{"formula": "bare TiN(100)", "case": "(2,4-dimethylpentadienyl)(ethylcyclopentadienyl)ruthenium adsorbed on a full inhibitor layer of acetylacetone (enol) (bound by Hacac → C5H7O2* + ½ H2; 3.4 per nm²), 1.78 nm² cell, gas at 10 Pa", "xc": "transition-state theory on rev-vdW-DF2//r2SCAN+rVV10", "remark": "not checked against measurements; its electronic state is in doubt; with estimated vibrations", "log10 of the equilibrium fractional coverage by the intact molecule at 250 °C, ignoring reactions": -10.9}
{"formula": "native copper oxide modeled as Cu₂O(100) with 5.6 bridging OH nm⁻²", "case": "MoF6 adsorbed, 1.43 nm² cell, gas at 10 Pa", "xc": "transition-state theory on rev-vdW-DF2//r2SCAN+rVV10", "remark": "not checked against measurements; a structure isn't fully relaxed; an electron probably moves on adsorption; the adsorbed molecule is an ion", "log10 of the equilibrium fractional coverage by the intact molecule at 250 °C, ignoring reactions": -0.8}
{"formula": "bare (110) face of tungsten", "case": "MoCl5 adsorbed on a full inhibitor layer of hexafluoroacetylacetone (enol) (bound by Hhfac → C5HO2F6* + ½ H2; 2.0 per nm²), less one molecule per cell,, 1.48 nm² cell, gas at 10 Pa", "xc": "transition-state theory on r2SCAN+rVV10", "remark": "not checked against measurements; with estimated vibrations", "log10 of the equilibrium fractional coverage by the intact molecule at 400 °C, ignoring reactions": 0.0}
{"formula": "a-SiO₂ with an OH site density of 4.1 sites/nm²", "case": "tetrakis(dimethylamido)titanium adsorbed on a full inhibitor layer of bis(dimethylamino)dimethylsilane (bound by SiMe2(NMe2)2 + H* → SiC4H12N* + C2H7N; 2.1 per nm²), 1.45 nm² cell, gas at 10 Pa", "xc": "transition-state theory on rev-vdW-DF2//r2SCAN+rVV10", "remark": "not checked against measurements; one patch of a glass that a learned potential made; the slab has a lower form; with estimated vibrations", "log10 of the equilibrium fractional coverage by the intact molecule at 250 °C, ignoring reactions": -9.6}
{"formula": "amorphous Si3N4 with 4.3 NH2 and 4.3 NH per nm²", "case": "phenol adsorbed, 1.16 nm² cell, gas at 10 Pa", "xc": "transition-state theory on ωB97M-V//r2SCAN+rVV10", "remark": "not checked against measurements; one patch of a glass that a learned potential made; the slab has a lower form", "log10 of the equilibrium fractional coverage by the intact molecule at 250 °C, ignoring reactions": -3.8}
{"formula": "bare Ru(0001)", "case": "Hf(NO3)4 adsorbed on a full inhibitor layer of butanethiol (bound by BuSH → C4H9S* + ½ H2; 5.7 per nm²), 1.57 nm² cell, gas at 10 Pa", "xc": "transition-state theory on r2SCAN+rVV10", "remark": "not checked against measurements; the adsorbed precursor is ionized, so this holds only at about one per cell; with estimated vibrations", "log10 of the equilibrium fractional coverage by the intact molecule at 250 °C, ignoring reactions": -7.2}
{"formula": "bare Cu(110)", "case": "HfCl4 adsorbed, 1.08 nm² cell, gas at 10 Pa", "xc": "transition-state theory on rev-vdW-DF2//r2SCAN+rVV10", "remark": "this method missed its lab check on desorption", "log10 of the equilibrium fractional coverage by the intact molecule at 250 °C, ignoring reactions": 0.0}
{"formula": "amorphous Al2O3 with 7.2 OH per nm²", "case": "Mo(CO)6 adsorbed on a full inhibitor layer of (dimethylamino)dimethyl(octyl)silane (bound by SiMe2(nOct)(NMe2) + H* → SiC10H23* + C2H7N; 2.7 per nm²), less one molecule per cell,, 1.11 nm² cell, gas at 10 Pa", "xc": "transition-state theory on ωB97M-V//r2SCAN+rVV10", "remark": "not checked against measurements; one patch of a glass that a learned potential made; the slab has a lower form; with estimated vibrations", "log10 of the equilibrium fractional coverage by the intact molecule at 250 °C, ignoring reactions": -7.5}
{"formula": "hydroxylated (1̄11) surface of monoclinic ZrO₂, with 4.5 bridging OH groups per nm²", "case": "bis(cyclopentadienyl)dihydridomolybdenum adsorbed, 1.33 nm² cell, gas at 10 Pa", "xc": "transition-state theory on optB88-vdW//r2SCAN+rVV10", "remark": "not checked against measurements; includes a rearrangement of the surface", "log10 of the equilibrium fractional coverage by the intact molecule at 250 °C, ignoring reactions": -4.0}
{"formula": "a-HfO₂ with an OH site density of 6.7 sites/nm²", "case": "(cyclopentadienyl)tris(dimethylamido)hafnium adsorbed on a full inhibitor layer of 2,2,6,6-tetramethyl-3,5-heptanedione (enol) (bound by Hthd + OH* → C11H19O2* + H2O; 1.7 per nm²), less one molecule per cell,, 1.19 nm² cell, gas at 10 Pa", "xc": "transition-state theory on rev-vdW-DF2//r2SCAN+rVV10", "remark": "not checked against measurements; one patch of a glass that a learned potential made; with estimated vibrations", "log10 of the equilibrium fractional coverage by the intact molecule at 250 °C, ignoring reactions": -7.3}
{"formula": "bare (110) face of molybdenum", "case": "Mo(CO)6 adsorbed on a full inhibitor layer of 1-octanethiol (bound by OctSH → C8H17S* + ½ H2; 5.9 per nm²), 1.54 nm² cell, gas at 10 Pa", "xc": "transition-state theory on r2SCAN+rVV10", "remark": "not checked against measurements; with estimated vibrations", "log10 of the equilibrium fractional coverage by the intact molecule at 250 °C, ignoring reactions": -9.7}
{"formula": "(0001) surface of wurtzite CoO bearing 5.7 bridging OH groups per square nanometre, representing cobalt native oxide", "case": "butanethiol adsorbed, 1.40 nm² cell, gas at 10 Pa", "xc": "transition-state theory on HSE06-D3(BJ)//r2SCAN+rVV10", "remark": "not checked against measurements; includes a rearrangement of the surface", "log10 of the equilibrium fractional coverage by the intact molecule at 250 °C, ignoring reactions": -4.0}
{"formula": "bare C54-TiSi2(001)", "case": "MoCl5 adsorbed on a full inhibitor layer of trimethoxy(propyl)silane (bound by Si(nPr)(OMe)3 → SiC5H13O2* + CH3O*; 1.3 per nm²), 1.57 nm² cell, gas at 10 Pa", "xc": "transition-state theory on rev-vdW-DF2//r2SCAN+rVV10", "remark": "not checked against measurements; its electronic state is in doubt; the inhibitors move aside, over an unknown barrier; the slab has a lower form; with estimated vibrations", "log10 of the equilibrium fractional coverage by the intact molecule at 400 °C, ignoring reactions": 0.0}
{"formula": "NH₂/NH₃-terminated AlN(0001), with NH₂ on 3/4 and NH₃ on 1/4 of the topmost Al atoms", "case": "butanethiol adsorbed, 1.00 nm² cell, gas at 10 Pa", "xc": "transition-state theory on r2SCAN+rVV10", "remark": "not checked against measurements; the polar slab has an unscreened field", "log10 of the equilibrium fractional coverage by the intact molecule at 250 °C, ignoring reactions": -8.4}